compound; system; functional; remark; result
Zn_Zr substitutional defect in amorphous ZrB₂; mean over sites; PBEsol on r2SCAN geometries; "not checked against measurements; a learned potential made the glass; some hops differ from the host atom's; sites were chosen for an easy hop of the host's atom"; binding energy to a neighbouring Zr vacancy (positive if they attract) 0.28 eV
Li_Zr substitutional defect in amorphous Ni₅₀Zr₅₀; mean over sites; r²SCAN; "not checked against measurements; a learned potential made the glass; only 1 site gave a value; sites were chosen for an easy hop of the host's atom"; "binding energy to a neighbouring Zr vacancy (positive if they attract) -0.15 eV; barrier to hop into a neighbouring Zr vacancy 0.07 eV"
In_Zr substitutional defect in amorphous Ru₅₀Zr₅₀; mean over sites; RPBE on r2SCAN geometries; "not checked against measurements; a learned potential made the glass; only 1 site gave a value; sites were chosen for an easy hop of the host's atom"; "binding energy to a neighbouring Zr vacancy (positive if they attract) 0.10 eV; barrier to hop into a neighbouring Zr vacancy 0.27 eV"
Pd on Zr's site in amorphous ZrB2; mean over sites; r²SCAN; "not checked against measurements; a learned potential made the glass; some hops differ from the host atom's; sites were chosen for an easy hop of the host's atom"; binding energy to a neighbouring Zr vacancy (positive if they attract) 0.26 eV